{"formula": "MgCd3Se2S2", "sg": "P-42m", "case": "2 + 2 superlattice", "xc": "PBE", "harmonic mean of the directional hole effective masses [m0]": 0.340}
{"formula": "ScGaInN3", "sg": "Pm, no. 6", "case": "(1+1) SL", "xc": "PBEsol", "remark": "doubtful", "harmonic mean of the directional hole effective masses [m0]": 0.749}
{"formula": "ordered Al0.5Ga0.5As", "sg": "P3m1, no. 156", "case": "(4+4) SL", "xc": "PBE+D3", "harmonic mean of the directional hole effective masses [m0]": 0.190}
{"formula": "MgCdSeS", "sg": "Pc", "case": "2 + 2 superlattice", "xc": "revPBE", "remark": "doubtful", "harmonic mean of the directional hole effective masses [m0]": 0.819}
{"formula": "InAl3As2P2", "sg": "Amm2", "case": "1 + 1 superlattice", "xc": "PBEsol", "harmonic mean of the directional hole effective masses [m0]": 0.246}
{"formula": "ordered Cd0.25Mg0.75Se0.5S0.5", "sg": "Cm, no. 8", "case": "(1+1) SL", "xc": "PBEsol", "harmonic mean of the directional hole effective masses [m0]": 0.544}
{"formula": "ordered MoSTe0.5Se0.5", "sg": "R3m, no. 160", "case": "(2+2) SL", "xc": "PBE+D3(BJ)", "remark": "doubtful: the gap is so narrow that the bands may be inverted", "harmonic mean of the directional hole effective masses [m0]": 0.981}
{"formula": "RbCuS2", "sg": "Cmcm, no. 63", "xc": "r²SCAN", "remark": "doubtful", "harmonic mean of the directional hole effective masses [m0]": 1.491}
{"formula": "CsSnIBr2 perovskite", "sg": "P4/mmm, no. 123", "xc": "r²SCAN", "harmonic mean of the directional hole effective masses [m0]": 0.056}
{"formula": "ZnGeAsP", "sg": "P-4, no. 81", "case": "(2+2) SL", "xc": "PBE", "harmonic mean of the directional hole effective masses [m0]": 0.104}
{"formula": "Sn2SSe3", "sg": "P3m1", "xc": "LDA", "harmonic mean of the directional hole effective masses [m0]": 0.533}
{"formula": "YBiO2Cl2", "sg": "P4mm", "case": "1 + 1 superlattice", "xc": "LDA", "remark": "doubtful", "harmonic mean of the directional hole effective masses [m0]": 0.661}
{"formula": "Mg3SSe2", "sg": "I-4m2, no. 119", "xc": "PBEsol", "remark": "doubtful", "harmonic mean of the directional hole effective masses [m0]": 0.588}
{"formula": "ordered Al0.5Ga0.5P", "sg": "P-4m2, no. 115", "case": "(1+1) SL", "xc": "PBEsol", "harmonic mean of the directional hole effective masses [m0]": 0.269}
{"formula": "CsSnIClBr", "sg": "Pmmm", "case": "1 + 1 superlattice", "xc": "PBEsol", "remark": "doubtful: the gap is so narrow that the bands may be inverted", "harmonic mean of the directional hole effective masses [m0]": 0.043}
{"formula": "KLaHf2O6", "sg": "Pmm2, no. 25", "xc": "PBE", "remark": "doubtful", "harmonic mean of the directional hole effective masses [m0]": 1.826}
{"formula": "Li2Zn3Te4", "sg": "P-43m", "xc": "PBE", "harmonic mean of the directional hole effective masses [m0]": 0.236}
{"formula": "4H-ZnSe", "sg": "P63mc", "xc": "GLLB-SC", "harmonic mean of the directional hole effective masses [m0]": 0.297, "measured": "ZnSe (F-43m): hole mass 0.6 m_e (density-of-states)"}
{"formula": "ordered Zn0.5Cd0.5Se0.5Te0.5", "sg": "P-4m2, no. 115", "case": "(2+2) SL", "xc": "PBE+D3(BJ)", "harmonic mean of the directional hole effective masses [m0]": 0.156}
{"formula": "ordered In0.75Al0.25As0.5P0.5", "sg": "Amm2, no. 38", "case": "(1+1) SL", "xc": "r²SCAN+D4", "harmonic mean of the directional hole effective masses [m0]": 0.156}
{"formula": "zinc-blende gallium(III) nitride", "sg": "F-43m, no. 216", "xc": "PBEsol", "harmonic mean of the directional hole effective masses [m0]": 0.353, "measured": "GaN (wurtzite, P63mc): hole mass 0.8 m_e"}
{"formula": "ordered Cs0.5Rb0.5CuS2", "sg": "Amm2, no. 38", "case": "(3+3) SL", "xc": "r²SCAN", "remark": "doubtful", "harmonic mean of the directional hole effective masses [m0]": 2.506}
{"formula": "lithium tantalate", "sg": "R-3c, no. 167", "xc": "PBEsol", "harmonic mean of the directional hole effective masses [m0]": 1.698}
{"formula": "ordered ZnSe0.5S0.5", "sg": "P3m1, no. 156", "case": "(4+4) SL", "xc": "r²SCAN", "harmonic mean of the directional hole effective masses [m0]": 0.422}
{"formula": "ordered W0.5Mo0.5STe", "sg": "P3m1, no. 156", "xc": "PBE+D3(BJ)", "harmonic mean of the directional hole effective masses [m0]": 0.858}
{"formula": "ordered LiTa0.5Nb0.5O3", "sg": "R3, no. 146", "xc": "PBE", "harmonic mean of the directional hole effective masses [m0]": 1.956}
{"formula": "Bi2ScAlO6", "sg": "R3m, no. 160", "case": "(1+1) SL", "xc": "LDA", "harmonic mean of the directional hole effective masses [m0]": 1.544}
{"formula": "MoSTe", "sg": "R3m, no. 160", "xc": "LDA", "harmonic mean of the directional hole effective masses [m0]": 0.943}
{"formula": "AlInGaP3", "sg": "Pc", "case": "2 + 2 superlattice", "xc": "PBEsol", "remark": "doubtful", "harmonic mean of the directional hole effective masses [m0]": 0.274}
{"formula": "ordered TiPtGe0.5Si0.5", "sg": "P-4m2, no. 115", "xc": "revTPSS", "harmonic mean of the directional hole effective masses [m0]": 0.714}
{"formula": "Sb4S2TeSeI4", "sg": "Pm, no. 6", "case": "(1+1) SL", "xc": "PBE+D3(BJ)", "remark": "doubtful", "harmonic mean of the directional hole effective masses [m0]": 0.855}
{"formula": "Ti2PdPtGeSi", "sg": "Pmm2, no. 25", "case": "(1+1) SL", "xc": "revTPSS", "harmonic mean of the directional hole effective masses [m0]": 0.796}